Calculated properties

SnS [I4/mmm, No. 139] was studied in mBEEF, where its theoretical VBM–CBM gap equals 0.33 eV. As measured, SnS (phase not stated) has a band gap of 1.1 eV (indirect, bulk). Within HISS+SOC, Ir4AgCu [Amm2] (-1.2% uniaxial strain along [010]) is found to have a theoretical VBM–CBM gap of 0.00 eV. Within r2SCAN+D3(BJ), TaRe2Se4Te2 [P3m1, No. 156] is found to have a theoretical VBM–CBM gap of 0.00 eV. Within HSEsol, PdPtNiTe6 [P312, No. 149] is found to have a theoretical VBM–CBM gap of 0.00 eV.